First-principles data

We ran harmonic transition-state theory on RPBE//rev-vdW-DF2 on the reaction Al(Me-amd)(CH3)* → Al(Me-amd)* + CH3* on Al-terminated NiAl(100) (Me-amd: N,N'-dimethylacetamidinate) (remark: the barrier may be too low, as DFT didn't follow the whole path) and found that its decadic logarithm of the forward rate coefficient in s⁻¹ at 200 °C is -0.9, its decadic logarithm of the forward rate coefficient in s⁻¹ at 300 °C is 1.4, its decadic logarithm of the forward rate coefficient in s⁻¹ at 400 °C is 3.0 and its log10 of the site-normalized backward rate constant in s⁻¹ at unit coverages, 300 °C is 2.4.

We ran harmonic transition-state theory on optB88-vdW//rev-vdW-DF2 on the reaction Al(C2H5)Cl2* → AlCl2* + C2H5* on Al/Ru-terminated RuAl(110) (remark: the same calculation in rev-vdW-DF2 missed its lab check on barriers) and found that its decadic logarithm of the forward rate coefficient in s⁻¹ at 200 °C is 8.1, its decadic logarithm of the forward rate coefficient in s⁻¹ at 300 °C is 9.0, its decadic logarithm of the forward rate coefficient in s⁻¹ at 400 °C is 9.6, its log10 of the site-normalized backward rate constant in s⁻¹ at unit coverages, 300 °C is 10.5 and its log10 of the reaction probability per gas-surface collision at 300 °C is 0.0.